Simulation summary

bare Ru(0001) versus amorphous SiO2 with 4.1 OH per nm², initial uptake of tricarbonyl(trimethylenemethane)ruthenium after the inhibitor thiophene (100 Pa; a layer with a one-molecule gap in each cell wherever it stays), precursor at 10 Pa by transition-state theory on optB88-vdW//r²SCAN+rVV10 (no better than guessing on published processes) (remark: r2SCAN+rVV10 missed its lab check on sticking probabilities; first steps on ideal surfaces, not a film's selectivity; one patch of a glass that a learned potential made; the reference surface relaxed to a lower form; the slab has a lower form; this approach missed its lab check on selectivity; uptake on Ru(0001) is rough) => log10[uptake rate on Ru(0001) / uptake rate on SiO$_2$] at 150 °C 3.7